Simulation summary

- wurtzite ZnO (P63mc), Pd on Zn's site, charge -1, spin 1/2, about Cs symmetry, nucleus: O with 3 Zn at 1.93 Å and 1 Pd at 2.31 Å, 2.31 Å from the atom with the most spin: DFT-HSE06 l = 1 component of the spin population in the atom's PAW sphere 0.056 electrons
- clean (110) surface of GaAs, reaction NH2N(CH3)2(g) → NH2* + N(CH3)2* (dissociative adsorption; NH2 goes to the As atom and N(CH3)2 to the Ga atom) at two bonded surface atoms (bare Ga and bare As), periodic surface cell, 1.35 nm²: HSE06-D3(BJ)//r2SCAN+rVV10 (remark: not checked against measurements) energy of adsorption before reaction, with negative values for bound states -1.51 eV, ΔE_rxn from the separated reactants to the product -1.24 eV
- C-type yttrium(III) oxide, complex of a germanium dopant on an yttrium site and an aluminum dopant on an yttrium site, charge -1, on the Y site with 6 O at 2.25 to 2.33 Å and the Y site with 6 O at 2.28 Å, atom: Al with 4 O at 1.80 to 1.89 Å, part of the defect: HSE06 ΔSCF on r2SCAN geometries (remark: such values missed their lab check, which had only other elements) Al 2p core-level shift with respect to Al_Y in the 0 charge state -0.64 eV
- glassy TiSi2O6, one NH3 molecule, lowest-energy solute site in one amorphous cell, centred 2.16 Å from the nearest atom of the solute-free host, minimum solute–host separation r(N–Ti) = 2.27 Å: r2SCAN on r2SCAN+rVV10 geometries (remark: not checked against measurements; a learned potential made the glass; bonds of the glass change) gas insertion energy E_ins (w.r.t. the free gas, negative for binding) -0.78 eV
- H-terminated Ge(001)-(2×1), neutral Bi atom on Ge's site, periodic surface cell, 1.28 nm²: r2SCAN+rVV10 mean Bi–host bond length in the top atomic layer, without that site's H 2.76 angstrom
- the gas-phase protolysis Ga(CH3)3 + HBr → Ga(CH3)2Br + CH4: transition-state theory with Eckart tunneling on CCSD(T)//ωB97X-D3(BJ) (remark: the same calculation in ωB97M-V missed its lab check on rates; its basis overbinds saddles with such heavy atoms, so the barrier is probably too low) decadic logarithm of the reaction rate constant in cm³ per molecule per second at 100 °C in the high-pressure limit -15.5, decadic logarithm of the reaction rate constant in cm³ per molecule per second at 200 °C in the high-pressure limit -14.9, decadic logarithm of the reaction rate constant in cm³ per molecule per second at 300 °C in the high-pressure limit -14.6, decadic logarithm of the reaction rate constant in cm³ per molecule per second at 400 °C in the high-pressure limit -14.3
- wurtzite AlN with 25% Mg and 12.5% V on the cation sublattice, stress-free, one Al30Mg12V6N48 SQS, most favourable unconstrained ferroelectric reversal path identified in a cell of 48 f.u.: DFT-r2SCAN (remark: not checked against measurements) polarisation switching barrier 64.6 meV per formula unit
- C substituting for O near the a-Al2O3/a-InGaZnO4 interface, 0.1 Å from interface 2 on the amorphous InGaZnO4 side: DFT-HSE06 (remark: one site in one model; one charge is only metastable; the glass itself may hold the carrier; includes a wider rearrangement of the stack; an unsure charge correction; its depth differs with its charge; this method missed its lab check) ε(+6/+4) − E_VBM, a-InGaZnO4 2.69 eV, ε(+4/+3) − E_VBM, a-InGaZnO4 3.36 eV, ε(+4/0) − E_VBM, a-InGaZnO4 2.80 eV, ε(+3/+2) − E_VBM, a-InGaZnO4 2.63 eV, ε(+2/+1) − E_VBM, a-InGaZnO4 3.08 eV
- α-cristobalite SiO2(101) with 4.9 single silanols per nm², reaction O-H* + Ti(NEtMe)4 → O-Ti(NEtMe)3* + HNEtMe (first ligand exchange), 1.63 nm² cell: r2SCAN+rVV10 (remark: the saddle covers only a later part of the step; charges from the smooth valence density) net Bader charge of the reacting O at the TS -1.55 e, net Bader charge of the reacting H at the TS 0.51 e, net Bader charge of the reacting Ti at the TS 2.03 e, net Bader charge of the reacting N at the TS -1.25 e
- a-In-Ga-O (cation ratio In:Ga = 2:1), O atom (bonded to 3 In; 3.66 Å from the defect) at interstitial H (charge +1; as a hydroxyl; nearest metals In at 2.5 Å, In at 2.6 Å, In at 2.7 Å, In at 2.7 Å and Ga at 3.2 Å): HSE06 on r2SCAN geometries (remark: such values missed their lab check; a learned potential made the glass) oxygen-17 quadrupolar coupling C_Q 5.49 MHz
- MgF2(110) facet, ligand transfer F* + SiCl3(CH3) → Cl* + SiFCl2(CH3), which hands Cl to a top Mg atom (originally bonded to 5 F), 1.58 nm^2 surface supercell: r2SCAN+rVV10 (remark: not checked against measurements; the ligand ends on another atom) reaction energy from the separated reactants to the separated products -0.17 eV, energy of the desorbed gaseous product relative to its adsorbed state 0.53 eV
- α-Al2O3(0001) after chlorination, bearing 5.1 terminal Cl and 5.1 bridging OH per nm², reaction O-H* + SiH(NMe2)3 → O-SiH(NMe2)2* + HNMe2 (first ligand exchange), periodic surface cell, 1.37 nm²: ωB97M-V//r2SCAN+rVV10 (remark: not checked against measurements) energy of adsorption before reaction, with negative values for bound states -0.55 eV, reaction energy from separated reactants to separated products 0.73 eV, reaction energy ΔE, separated reactants → separated products, at the most favorable site found -0.19 eV, energy of reaction from isolated reactants to adsorbed products, before any product desorbs 0.25 eV, energy needed to release the adsorbed product into the gas phase 0.48 eV